Calculated properties

| Compound | Space group | Functional | Result |
|---|---|---|---|
| K₃ScNb₂O₈ | P3̄m1 | r²SCAN+D3(BJ)-ATM | hole mass (harmonic mean over directions) 2.925 m_e |
| Rh3Al5 | P-6m2 | PET-OMat-S (machine-learned potential) | lowest optical phonon at the zone centre (negative if imaginary) 48.44 cm⁻¹ |